With evGW0@PBEsol, we obtain for tetragonal CsRbCd2P2 (space group P4mm) a computed band gap E_g of 1.09 eV. With HSE06, we obtain for trigonal InAl5P3Sb3 (space group P3m1) a computed band gap E_g of 0.30 eV. With HSE06, we obtain for tetragonal Pt2AuZn3 (space group P4/mmm) (pressurized to 3 GPa) a computed band gap E_g of 0.00 eV. With GW (G0W0@r2SCAN), we obtain for tetragonal Pb3Si5 (space group I-42m) (cell parameters taken from Sn3Si5) a computed band gap E_g of 0.52 eV. Measurements on PdIn (B2, Pm-3m) find a band gap of 0 eV (a metal, no gap). Calculations on hexagonal PdIn (space group P63/mmc) with TM yield a computed band gap E_g of 0.00 eV. With DD-r2SCANH, we obtain for cubic SrCaAuSb (space group F-43m) (uniaxial strain ε = -0.75% along [100]) a computed band gap E_g of 0.80 eV. With HISS+SOC, we obtain for cubic HfPdAgAl (space group F-43m) (pressurized to 5 GPa) a computed band gap E_g of 0.00 eV. Calculations on rhombohedral NaAg2InCl6 (space group R3) (-4.5% equibiaxial strain in (0001)) with HSE06 yield a computed band gap E_g of 3.17 eV.